Calculated properties

At the DFT-r2SCAN level, LaSc₅In₆ (No. 71) shows a lightness in the CIE L*a*b* color space of 80, a CIELAB a* of -1, a CIELAB b* of 0.00 and a CIELAB chroma C* of 1.
According to DFT-r2SCAN, CaAgIn (No. 44) has a lightness in the CIE L*a*b* color space of 84, a CIELAB a* of 0.00, a CIELAB b* of 2 and a CIELAB chroma C* of 2.
At the r²SCAN+rVV10 level, Ba3Pd2As2 (Immm) shows a lightness in the CIE L*a*b* color space of 69, a CIELAB a* of 0.00, a CIELAB b* of 4 and a CIELAB chroma C* of 4.
At the DFT-r2SCAN level, Sc₂VIr₅B₂ (No. 127) shows a lightness in the CIE L*a*b* color space of 78, a CIELAB a* of -1, a CIELAB b* of 2 and a CIELAB chroma C* of 2.
At the DFT-r2SCAN level, PtCuIn (No. 129) shows a lightness in the CIE L*a*b* color space of 85, a CIELAB a* of 1, a CIELAB b* of 10 and a CIELAB chroma C* of 10.
According to DFT-r2SCAN, Sr₂AlGe₃ (No. 69) has a lightness in the CIE L*a*b* color space of 71, a CIELAB a* of 0.00, a CIELAB b* of -4 and a CIELAB chroma C* of 4.
According to r²SCAN+rVV10, NiCoSe₄ (No. 10) has a lightness in the CIE L*a*b* color space of 79, a CIELAB a* of -1, a CIELAB b* of 3 and a CIELAB chroma C* of 3.
According to DFT-r2SCAN, Y2NiZn16 (R3m) has a lightness in the CIE L*a*b* color space of 79, a CIELAB a* of 2, a CIELAB b* of -4 and a CIELAB chroma C* of 5.
According to DFT-r2SCAN, D024 ThPd₃ has a lightness in the CIE L*a*b* color space of 75, a CIELAB a* of 0.00, a CIELAB b* of -1 and a CIELAB chroma C* of 2.
At the DFT-r2SCAN level, Nb₂IrPd₂ (No. 71) shows a lightness in the CIE L*a*b* color space of 80, a CIELAB a* of 2, a CIELAB b* of 1 and a CIELAB chroma C* of 2.
At the DFT-r2SCAN level, ScMg₃Cu₄ (No. 123) shows a lightness in the CIE L*a*b* color space of 86, a CIELAB a* of 1, a CIELAB b* of 10 and a CIELAB chroma C* of 10.
At the r²SCAN+rVV10 level, K₂TlTe₂ (No. 72) shows a lightness in the CIE L*a*b* color space of 55, a CIELAB a* of 10, a CIELAB b* of -1 and a CIELAB chroma C* of 10.
At the DFT-r2SCAN level, SrMo₂Ge₂C (No. 123) shows a lightness in the CIE L*a*b* color space of 76, a CIELAB a* of 0.00, a CIELAB b* of 6 and a CIELAB chroma C* of 6.
According to DFT-r2SCAN, Ag₅Se₂F₂ (No. 12) has a lightness in the CIE L*a*b* color space of 50, a CIELAB a* of 4, a CIELAB b* of -7 and a CIELAB chroma C* of 8.
At the DFT-r2SCAN level, La3Ir2Sn4 (C2/m) shows a lightness in the CIE L*a*b* color space of 74, a CIELAB a* of 0.00, a CIELAB b* of 1 and a CIELAB chroma C* of 1.
At the DFT-r2SCAN level, Ca₂PdPtZn (No. 44) shows a lightness in the CIE L*a*b* color space of 74, a CIELAB a* of -1, a CIELAB b* of 5 and a CIELAB chroma C* of 5.
According to DFT-r2SCAN, Hf₂ZnN (No. 63) has a lightness in the CIE L*a*b* color space of 78, a CIELAB a* of -1, a CIELAB b* of 3 and a CIELAB chroma C* of 3.
According to DFT-r2SCAN, Sr2AgN (Cmcm) has a lightness in the CIE L*a*b* color space of 74, a CIELAB a* of -1, a CIELAB b* of 5 and a CIELAB chroma C* of 5.
At the DFT-r2SCAN level, Sr₂AgAu₆Zn (No. 12) shows a lightness in the CIE L*a*b* color space of 83, a CIELAB a* of -4, a CIELAB b* of 6 and a CIELAB chroma C* of 7.
According to DFT-r2SCAN, Mg2Rh4AlSn (P4/mmm) has a lightness in the CIE L*a*b* color space of 78, a CIELAB a* of -3, a CIELAB b* of 5 and a CIELAB chroma C* of 6.
At the DFT-r2SCAN level, Ni₃Pt (No. 25) shows a lightness in the CIE L*a*b* color space of 86, a CIELAB a* of 0.00, a CIELAB b* of 3 and a CIELAB chroma C* of 3.
According to DFT-r2SCAN, MgZrIrCu (F-43m) has a lightness in the CIE L*a*b* color space of 70, a CIELAB a* of 6, a CIELAB b* of -8 and a CIELAB chroma C* of 10.
At the DFT-r2SCAN level, Y2PtAu (Pmc21) shows a lightness in the CIE L*a*b* color space of 73, a CIELAB a* of 6, a CIELAB b* of 5 and a CIELAB chroma C* of 8.
At the r²SCAN+rVV10 level, KCd₄Sb₃ (No. 166) shows a lightness in the CIE L*a*b* color space of 72, a CIELAB a* of -4, a CIELAB b* of -8 and a CIELAB chroma C* of 9.